DFT results

- Mo(acac)3 on Mo(110) precovered with 24.0 × 10¹⁴ B atoms/cm², 1.75 nm² cell, acac: acetylacetonate: rev-vdW-DF2 (remark: the search may have missed a lower arrangement of the layer) net Bader charge on the adsorbate -0.92 e, work function change on adsorption -1.69 eV, highest harmonic wavenumber of the adsorbate 3122 cm-1